## Gd(IO3)3 (P21/c)
r2SCAN meta-GGA results
300 K effective density of valence-band states NV: 1.4e+20 cm^-3
valence-band separation Ev1 − Ev2 within the VBM spin channel: 0.00 eV
E_VBM − E_VBM(opposite spin): 0.03 eV

## AcPdSbH (P3m1)
r2SCAN meta-GGA results
imaginary part of the interband dielectric function at 0.5 eV: 14
imaginary part of the interband dielectric function at 0.75 eV: 21
imaginary part of the interband dielectric function at 1 eV: 22
imaginary part of the interband dielectric function at 1.25 eV: 13
imaginary part of the interband dielectric function at 1.5 eV: 11
imaginary part of the interband dielectric function at 2 eV: 2.8

## monoclinic Rh4Ge3P (Pm)
r2SCAN meta-GGA results
B0: 180 GPa

## tetragonal Pd9NbSb2 (P4/mmm)
r2SCAN meta-GGA results
volume-normalized absorption cross section of a small nanosphere in water (400–700 nm): 13 μm²/μm³
volume-normalized absorption cross section of a small nanosphere in water (700–1350 nm): 3.9 μm²/μm³

## cubic CuRhCoV (F-43m)
r2SCAN meta-GGA results
copper 3d occupation number per atom: 9.7
centre of gravity of the occupied Cu 3d states with respect to the Fermi energy: -2.83 eV

## Rb2Li2CeTe4 (C2/m)
r²SCAN + spin-orbit coupling results
valence-band spin splitting: 0.00 meV
spin-splitting coefficient αVB: 0.00 eV Å
spin-orbit-induced spin splitting in the conduction band: 0.00 meV
SOC-induced spin-splitting parameter α (conduction band): 0.00 eV Å

## Sc4Ni2RhGa (R-3m)
r2SCAN meta-GGA results
B0: 113 GPa

## orthorhombic AlCu6Si (Pmm2)
r2SCAN meta-GGA results
copper 3d occupation number per atom: 9.7
centre of gravity of the occupied Cu 3d states with respect to the Fermi energy: -3.60 eV
aluminum 3p occupation number per atom: 2.9
centre of gravity of the occupied Al 3p states with respect to the Fermi energy: -4.03 eV
silicon 3p occupation number per atom: 3.4
centre of gravity of the occupied Si 3p states with respect to the Fermi energy: -4.52 eV

## orthorhombic Ta2S (Pbcm)
r2SCAN meta-GGA results
volume-normalized absorption cross section of a small nanosphere in water (400–700 nm): 12 μm²/μm³
volume-normalized absorption cross section of a small nanosphere in water (700–1350 nm): 3.8 μm²/μm³

## tetragonal Co2MgLaGe2 (P4mm)
r2SCAN meta-GGA results
magnetic moment per atom: 0.33 μB/atom

## LuMoO4Cl (P-1)
r2SCAN meta-GGA results
B0: 74 GPa

## tetragonal Pt5Pd (P4/mmm)
r2SCAN meta-GGA results
real part of the dielectric function at 633 nm: -25
ε2 at 633 nm: 22